Calculated properties

Li4Np3Se8 (R-3m) by r²SCAN+rVV10 → electron effective mass 24.00 m₀
monoclinic Sr2YAg5S6 (C2/m) by r²SCAN → electron effective mass 0.48 m₀
monoclinic CaZnSi2O6 (C2/c) by r²SCAN → electron effective mass 0.50 m₀
monoclinic MgSb2F12 (C2) by r²SCAN+rVV10 → electron effective mass 0.77 m₀
monoclinic C7H14ClNO2 (P21/m) by r²SCAN+rVV10 → electron effective mass 15.00 m₀
monoclinic KErP2S7 (P21/c) by r²SCAN → electron effective mass 3.10 m₀
monoclinic NpSe2Cl2 (C2/m) by r²SCAN+rVV10 → electron effective mass 3.30 m₀
monoclinic Mg3PdO2(BO3)2 (C2/m) by r²SCAN → electron effective mass 13.00 m₀
Cs4Bi2CdCl12 (R-3m) by r²SCAN+rVV10 → electron effective mass 0.61 m₀
monoclinic C14H18O3 (P21) by r²SCAN+rVV10 → electron effective mass 10.00 m₀
orthorhombic ZrVO2Cl2 (Pmm2) by r²SCAN+U+rVV10 → electron effective mass 5.40 m₀
triclinic C12H16ClN3O2S (P-1) by r²SCAN+rVV10 → electron effective mass 3.50 m₀